Ta3Nb2Mo (Cmmm, No. 65) was studied in DFT (r2SCAN), where its E_form equals -0.07 eV atom⁻¹.